LDA predicts that tungsten(IV) sulfide [#136] has a density of states within about 0.2 eV of the Fermi level of 0.534 states/eV per atom. WC gives Pb2MgIrO6 [Fm-3m] a density of states within about 0.2 eV of the Fermi level of 0.586 states/eV per atom. PBE predicts that Nb2MnSi6 [#21] (ε_biax = +1% in the (001) plane) has a density of states within about 0.2 eV of the Fermi level of 0.259 states/eV per atom, a spin polarisation near the Fermi level of -47.44 %, a largest spin moment on one atom of 1.012 μB, an energy relative to the unstrained cell of 2.771 meV/atom and a mean in-plane stress, positive in tension of 3.377 GPa. PBEsol predicts that Ti4CN3 [#12] (+2.25% biaxial strain in (001), no Poisson relaxation) has a density of states within about 0.2 eV of the Fermi level of 0.377 states/eV per atom, an energy relative to the unstrained cell of 19.89 meV/atom and a mean in-plane stress, positive in tension of 14.41 GPa. PW91 gives CdMnBi2 [#129] a density of states within about 0.2 eV of the Fermi level of 0.664 states/eV per atom and a largest spin moment on one atom of 3.916 μB. PBEsol gives TiW2 [#69] a density of states within about 0.2 eV of the Fermi level of 1.015 states/eV per atom and a mean Fermi velocity of 4.473 10⁵ m/s. PBE gives TaNb3C2N2 [#12] (+4.5% biaxial strain in (100), no Poisson relaxation) a density of states within about 0.2 eV of the Fermi level of 0.406 states/eV per atom, an energy relative to the unstrained cell of 86.66 meV/atom and a mean in-plane stress, positive in tension of 25.71 GPa. r²SCAN+rVV10 gives NbWAsP3 [#8] (at p = 4 GPa) a density of states within about 0.2 eV of the Fermi level of 0.370 states/eV per atom.